Calculations on Rb2TiI4Br2 [C2/m] with r2SCAN+rVV10 shifted to the HSE06 gap yield a long-wavelength index of refraction of 2.29, an ε_inf of 5.23, a real part of the complex refractive index at 589 nm of 3.39, a birefringence Δn at long wavelengths of 0.105, a birefringence (λ = 589 nm) of 1.189 and a direct-transition absorption onset at α = 1 × 10⁴ cm⁻¹ of 1.97 eV. Calculations on CdPH [Ama2] with r2SCAN shifted to the HSE06 gap yield a long-wavelength index of refraction of 2.87, an ε_inf of 8.25, a real part of the complex refractive index at 589 nm of 3.35, a birefringence Δn at long wavelengths of 0.178, a birefringence (λ = 589 nm) of 0.048 and a direct-transition absorption onset at α = 1 × 10⁴ cm⁻¹ of 1.48 eV. Calculations on BaLaCdTaO6 [Cm] with r2SCAN shifted to the HSE06 gap yield a long-wavelength index of refraction of 2.06, an ε_inf of 4.22, a real part of the complex refractive index at 589 nm of 2.10, a birefringence Δn at long wavelengths of 0.026, a birefringence (λ = 589 nm) of 0.026 and an Abbe value of 36. With r2SCAN+rVV10 shifted to the HSE06 gap, we obtain for Cs2Ag2HfS4 [C222] a long-wavelength index of refraction of 2.16, an ε_inf of 4.68, a real part of the complex refractive index at 589 nm of 2.26, a birefringence Δn at long wavelengths of 0.062, a birefringence (λ = 589 nm) of 0.073 and an Abbe value of 16. Calculations on BaPbAl4O8 [Imm2] with r2SCAN shifted to the HSE06 gap with spin–orbit coupling yield a long-wavelength index of refraction of 1.81, an ε_inf of 3.27, a real part of the complex refractive index at 589 nm of 1.84, a birefringence Δn at long wavelengths of 0.012, a birefringence (λ = 589 nm) of 0.014 and an Abbe value of 33. With r2SCAN+rVV10 shifted to the HSE06 gap, we obtain for CuGaICl3 [P1] a long-wavelength index of refraction of 1.89, an ε_inf of 3.57, a real part of the complex refractive index at 589 nm of 1.94, a birefringence Δn at long wavelengths of 0.107, a birefringence (λ = 589 nm) of 0.125 and an Abbe value of 25. Calculations on C7H7BrN2O [P-1] with r2SCAN+rVV10 shifted to the HSE06 gap yield a long-wavelength index of refraction of 1.82, an ε_inf of 3.31, a real part of the complex refractive index at 589 nm of 1.87, a birefringence Δn at long wavelengths of 0.372, a birefringence (λ = 589 nm) of 0.414 and an Abbe value of 18. Calculations on HgAl2Te4 [I-4] with r2SCAN+rVV10 shifted to the HSE06 gap yield a long-wavelength index of refraction of 2.85, an ε_inf of 8.15, a real part of the complex refractive index at 589 nm of 3.34, a birefringence Δn at long wavelengths of 0.040, a birefringence (λ = 589 nm) of 0.055 and a direct-transition absorption onset at α = 1 × 10⁴ cm⁻¹ of 2.02 eV. With r2SCAN shifted to the HSE06 gap, we obtain for SrHfO3 [Cmcm] a long-wavelength index of refraction of 1.96, an ε_inf of 3.83, a real part of the complex refractive index at 589 nm of 1.99, a birefringence Δn at long wavelengths of 0.012, a birefringence (λ = 589 nm) of 0.013 and an Abbe value of 44. Calculations on CeBi2MnO6 [R3] with r2SCAN+U shifted to the HSE06 gap yield a long-wavelength index of refraction of 2.32, an ε_inf of 5.38, a real part of the complex refractive index at 589 nm of 2.45, a birefringence Δn at long wavelengths of 0.024, a birefringence (λ = 589 nm) of 0.023 and a direct-transition absorption onset at α = 1 × 10⁴ cm⁻¹ of 2.73 eV. With r2SCAN+rVV10 shifted to the HSE06 gap, we obtain for C13H7CdNO5 [P-1] a long-wavelength index of refraction of 1.87, an ε_inf of 3.51, a real part of the complex refractive index at 589 nm of 1.94, a birefringence Δn at long wavelengths of 0.528, a birefringence (λ = 589 nm) of 0.626 and an Abbe value of 16. Calculations on CuMnScSe3 [P21/m] with r2SCAN shifted to the HSE06 gap yield a long-wavelength index of refraction of 3.01, an ε_inf of 9.08, a real part of the complex refractive index at 589 nm of 3.50, a birefringence Δn at long wavelengths of 0.133, a birefringence (λ = 589 nm) of 0.173 and a direct-transition absorption onset at α = 1 × 10⁴ cm⁻¹ of 1.78 eV. Calculations on SrCdB2O5 [C2/c] with r2SCAN shifted to the HSE06 gap yield a long-wavelength index of refraction of 1.73, an ε_inf of 2.99, a real part of the complex refractive index at 589 nm of 1.75, a birefringence Δn at long wavelengths of 0.020, a birefringence (λ = 589 nm) of 0.022 and an Abbe value of 57. Calculations on RbTl2TiCl6 [P-1] with r2SCAN+U+rVV10 shifted to the HSE06 gap yield a long-wavelength index of refraction of 1.85, an ε_inf of 3.44, a real part of the complex refractive index at 589 nm of 1.90, a birefringence Δn at long wavelengths of 0.024, a birefringence (λ = 589 nm) of 0.029 and a direct-transition absorption onset at α = 1 × 10⁴ cm⁻¹ of 4.19 eV. With r2SCAN+rVV10 shifted to the HSE06 gap, we obtain for C18H38N4O7 [C2] a long-wavelength index of refraction of 1.57, an ε_inf of 2.46, a real part of the complex refractive index at 589 nm of 1.58, a birefringence Δn at long wavelengths of 0.047, a birefringence (λ = 589 nm) of 0.048 and an Abbe value of 61. Calculations on KBiCdBr6 [P-31c] with r2SCAN+rVV10 shifted to the HSE06 gap yield a long-wavelength index of refraction of 1.99, an ε_inf of 3.96, a real part of the complex refractive index at 589 nm of 2.07, a birefringence Δn at long wavelengths of 0.033, a birefringence (λ = 589 nm) of 0.040 and an Abbe value of 17. With r2SCAN+rVV10 shifted to the HSE06 gap, we obtain for Cs3SrSn2Cl9 [P-3m1] a long-wavelength index of refraction of 1.87, an ε_inf of 3.49, a real part of the complex refractive index at 589 nm of 1.96, a birefringence Δn at long wavelengths of 0.006, a birefringence (λ = 589 nm) of 0.010 and an Abbe value of 11. Calculations on MgMn5O9F [P1] with r2SCAN+U shifted to the HSE06 gap yield a long-wavelength index of refraction of 2.12, an ε_inf of 4.49, a real part of the complex refractive index at 589 nm of 2.22, a birefringence Δn at long wavelengths of 0.387, a birefringence (λ = 589 nm) of 0.454 and an Abbe value of 15. Calculations on Cs2CaAt2Cl2 [I4/mmm] with r2SCAN+rVV10 shifted to the HSE06 gap yield a long-wavelength index of refraction of 1.83, an ε_inf of 3.34, a real part of the complex refractive index at 589 nm of 1.87, a birefringence Δn at long wavelengths of 0.040, a birefringence (λ = 589 nm) of 0.048 and an Abbe value of 25. Calculations on UOCl2 [Pbam] with r2SCAN+U shifted to the HSE06 gap yield a long-wavelength index of refraction of 1.96, an ε_inf of 3.83, a real part of the complex refractive index at 589 nm of 2.02, a birefringence Δn at long wavelengths of 0.051, a birefringence (λ = 589 nm) of 0.061 and a direct-transition absorption onset at α = 1 × 10⁴ cm⁻¹ of 2.79 eV. With r2SCAN+rVV10 shifted to the HSE06 gap, we obtain for In2SeS2 [I41md] a long-wavelength index of refraction of 2.25, an ε_inf of 5.08, a real part of the complex refractive index at 589 nm of 2.39, a birefringence Δn at long wavelengths of 0.048, a birefringence (λ = 589 nm) of 0.039 and a direct-transition absorption onset at α = 1 × 10⁴ cm⁻¹ of 2.73 eV. Calculations on Rb2HfS4 [Pbca] with r2SCAN+rVV10 shifted to the HSE06 gap yield a long-wavelength index of refraction of 2.16, an ε_inf of 4.65, a real part of the complex refractive index at 589 nm of 2.28, a birefringence Δn at long wavelengths of 0.133, a birefringence (λ = 589 nm) of 0.191 and an Abbe value of 11. With r2SCAN shifted to the HSE06 gap, we obtain for Ca3Al2As4 [Pnnm] a long-wavelength index of refraction of 2.89, an ε_inf of 8.35, a real part of the complex refractive index at 589 nm of 3.28, a birefringence Δn at long wavelengths of 0.072, a birefringence (λ = 589 nm) of 0.225 and a direct-transition absorption onset at α = 1 × 10⁴ cm⁻¹ of 1.80 eV. With r2SCAN shifted to the HSE06 gap, we obtain for Li3HoBi2S6 [C2/m] a long-wavelength index of refraction of 2.79, an ε_inf of 7.77, a real part of the complex refractive index at 589 nm of 3.05, a birefringence Δn at long wavelengths of 0.146, a birefringence (λ = 589 nm) of 0.199 and an Abbe value of 8.6. Calculations on KAgMgBr4 [P21/m] with r2SCAN+rVV10 shifted to the HSE06 gap yield a long-wavelength index of refraction of 1.80, an ε_inf of 3.23, a real part of the complex refractive index at 589 nm of 1.83, a birefringence Δn at long wavelengths of 0.044, a birefringence (λ = 589 nm) of 0.045 and an Abbe value of 32. Calculations on TlCuHgS2 [P2/c] with r2SCAN+rVV10 shifted to the HSE06 gap yield a long-wavelength index of refraction of 2.96, an ε_inf of 8.78, a real part of the complex refractive index at 589 nm of 3.86, a birefringence Δn at long wavelengths of 0.598, a birefringence (λ = 589 nm) of 1.784 and a direct-transition absorption onset at α = 1 × 10⁴ cm⁻¹ of 1.71 eV. Calculations on CuFeCr2O7 [P1] with r2SCAN+U shifted to the HSE06 gap yield a long-wavelength index of refraction of 2.59, an ε_inf of 6.72, a real part of the complex refractive index at 589 nm of 3.47, a birefringence Δn at long wavelengths of 0.241, a birefringence (λ = 589 nm) of 0.789 and a direct-transition absorption onset at α = 1 × 10⁴ cm⁻¹ of 1.99 eV. With r2SCAN+rVV10 shifted to the HSE06 gap, we obtain for KCeAgS3 [Cmcm] a long-wavelength index of refraction of 2.50, an ε_inf of 6.26, a real part of the complex refractive index at 589 nm of 3.08, a birefringence Δn at long wavelengths of 0.329, a birefringence (λ = 589 nm) of 0.921 and a direct-transition absorption onset at α = 1 × 10⁴ cm⁻¹ of 2.13 eV. With r2SCAN shifted to the HSE06 gap, we obtain for PrNb3O9 [P21/c] a long-wavelength index of refraction of 2.21, an ε_inf of 4.87, a real part of the complex refractive index at 589 nm of 2.28, a birefringence Δn at long wavelengths of 0.068, a birefringence (λ = 589 nm) of 0.075 and an Abbe value of 24. Calculations on C21H15NO3 [P-1] with r2SCAN+rVV10 shifted to the HSE06 gap yield a long-wavelength index of refraction of 1.94, an ε_inf of 3.77, a real part of the complex refractive index at 589 nm of 2.08, a birefringence Δn at long wavelengths of 0.607, a birefringence (λ = 589 nm) of 0.793 and a direct-transition absorption onset at α = 1 × 10⁴ cm⁻¹ of 2.75 eV. Calculations on AgCuCdSiSe4 [I-4] with r2SCAN shifted to the HSE06 gap yield a long-wavelength index of refraction of 2.69, an ε_inf of 7.21, a real part of the complex refractive index at 589 nm of 2.91, a birefringence Δn at long wavelengths of 0.026, a birefringence (λ = 589 nm) of 0.112 and a direct-transition absorption onset at α = 1 × 10⁴ cm⁻¹ of 1.42 eV. With r2SCAN+rVV10 shifted to the HSE06 gap, we obtain for CsLiZrCl6 [P-31c] a long-wavelength index of refraction of 1.70, an ε_inf of 2.88, a real part of the complex refractive index at 589 nm of 1.73, a birefringence Δn at long wavelengths of 0.005, a birefringence (λ = 589 nm) of 0.004 and an Abbe value of 29.